Simulation summary

With LDA + Kubo-Greenwood on PBEsol geometries, we obtain for randomly placed Ru atoms on Si sites in RuSi (space group Pm3̄m) (6.1 per 100 lattice sites, or 12% of the Si sites, atoms at rest, averaged over directions) (remark: not checked against measurements) a residual resistivity ρ_0 of 154 uOhm cm and a residual resistivity per unit defect concentration of 25 μΩ cm per % of sites. With PBEsol + Kubo-Greenwood, we obtain for randomly placed interstitial C atoms in TiSi₂ (space group Fddd) (11.9 per 100 lattice sites, atoms at rest, averaged over directions) (remark: not checked against measurements; a cell changed shape, which a film might not allow) a residual resistivity ρ_0 of 206 uOhm cm and a residual resistivity per unit defect concentration of 17 μΩ cm per % of sites. With LDA + Kubo-Greenwood on PBEsol geometries, we obtain for antisite disorder in W₅Si₃ (space group I4/mcm) (long-range order parameter 0.76, where 1 is ordered and 0 random, atoms at rest, averaged over directions) (remark: not checked against measurements; spin-orbit coupling, which is left out, would probably raise it) a residual resistivity ρ_0 of 146 uOhm cm.